Calculated properties

With transition-state theory on optB88-vdW//r²SCAN+rVV10 (no better than guessing on published processes), we obtain for the initial uptake of MoCl5 after the inhibitor aniline (100 Pa; a layer with a one-molecule gap in each cell wherever it stays) on Co(0001) (clean) vs. a-SiO2 (4.1 OH nm⁻²) (precursor at 10 Pa) (remark: r2SCAN+rVV10 missed its lab check on sticking probabilities; first steps on ideal surfaces, not a film's selectivity; one patch of a glass that a learned potential made; the slab has a lower form; this approach missed its lab check on selectivity; uptake on Co(0001) may be too high; uptake on SiO2 may be too low) a log10 of the ratio of the uptake rate on Co(0001) to that on SiO2 at 250 °C of 0.0, a log10 of the ratio of the uptake rate on Co(0001) to that on SiO2 at 400 °C of 0.4 and a log10 of the ratio of the uptake rate on Co(0001) to that on SiO2 at 550 °C of 1.0.